r²SCAN run on Si DB backed by three Si atoms near the Si(001)/HfSiO₄ interface, 0.6 Å into the Si from interface 1, the upper (001) face of Si against HfSiO4, total charge 0, reaction: Si• + HCl → Si-Cl + H (remark: one path at one site in one model; not checked against measurements) finished: reaction energy from separated reactants to separated products = 1.09 eV